Simulation summary

r2SCAN ΔSCF on r2SCAN+rVV10 geometries gives a surface Co atom (bonded to 9 Co, and to Cl of the adsorbate; 0.1 Å above the adsorbate-free surface's top heavy atom; one of 2 alike) beside the adsorbed product of the step BCl3 → BCl2* + Cl* on bare Co(0001) (coverage 1.19 per nm²) (remark: its lab check passed, but had no case like this; its calibration, in a metal, may not carry over; the product may have lower forms; about the mean of a spin-split line) a Co 2p3/2 BE (vs. E_F, one-point calibration to experiment) of 778.30 eV.